Computed values

[SCAN] NiCu2O2 in P-3m1: calculated band gap = 0.0 eV